{"formula": "TiGa₂CoO₆", "sg": "R3, #146", "xc": "HSE06", "computed E_gap [eV]": 3.78}
{"formula": "Zn₂CoZr", "sg": "Cmcm, #63", "xc": "r²SCAN+SOC", "μ_orb of Co (spins ∥ b) [Bohr magnetons]": 0.072, "orbital magnetic moment of cobalt with spins along the a axis [Bohr magnetons]": 0.060}
{"formula": "NbLiRb₂S₄", "sg": "P-1, #2", "xc": "r²SCAN+rVV10", "shortest Nb–S distance [Å]": 2.26, "shortest Li–S distance [Å]": 2.38, "shortest Rb–S distance [Å]": 3.28}
{"formula": "Na3Li3HgCl8", "sg": "R-3m", "xc": "r²SCAN", "DOS effective mass md* of the conduction band [m0]": 0.58, "electron effective density of states (Nc) at 300 K [per cm³]": 1.1e+19, "energy separation between the two lowest conduction bands [eV]": 3.09, "effective mass of holes [m0]": 2.5, "density of states effective mass of holes [m0]": 10, "VB effective density of states at 300 K [per cm³]": 8e+20}
{"formula": "RbLa2Br7", "sg": "Cmmm", "xc": "HSE06", "computed smallest valence-to-conduction band separation at the same k-point [eV]": 4.50, "computed band gap including spin-orbit coupling [eV]": 4.17, "computed smallest direct gap including spin–orbit coupling (SOC) [eV]": 4.44}
{"formula": "Pt₃CaP", "sg": "P4/nmm, #129", "xc": "r²SCAN", "Ca 3d projected DOS at the Fermi level (states/eV per Ca atom)": 0.10, "Pt 5d projected DOS at the Fermi level (states/eV per Pt atom)": 0.44, "P 3p projected DOS at the Fermi level (states/eV per P atom)": 0.54}
{"formula": "InZnPS", "sg": "R3m, #160", "xc": "r²SCAN+SOC", "spin-splitting energy ΔE (VB) [meV]": 0.00, "conduction band spin-splitting energy [meV]": 0.00}
{"formula": "Zr₃Li₁₄K₂O₁₄", "sg": "Immm, #71", "xc": "r²SCAN", "average QTAIM atomic volume of K [Å^3]": 20.4, "average QTAIM atomic volume of Li [Å^3]": 2.9, "average QTAIM atomic volume of Zr [Å^3]": 10.1, "average QTAIM atomic volume of O [Å^3]": 17.1}